ordered Cd0.5Hg0.5S0.25Se0.75 [P3m1]; GGA-PBEsol; volume per atom 27.8 Å^3/atom
α-O [C2/m]; BLYP+D3; volume per atom 16.3 Å^3/atom
TiWSe2Te2 [P3m1]; r²SCAN+rVV10; volume per atom 24.0 Å^3/atom
ordered Zn0.5Cd0.5Se [P-4m2]; r²SCAN; volume per atom 25.6 Å^3/atom
LuInV2O8 [I-4]; PBEsol+U; volume per atom 11.2 Å^3/atom
RuW3O8 [Immm]; HSE; volume per atom 10.9 Å^3/atom
LaCuSb [I4_1md]; MACE-MPA-0 (machine-learned potential); volume per atom 24.9 Å^3/atom
ordered In0.75Al0.25As [P3m1]; AM05; volume per atom 27.2 Å^3/atom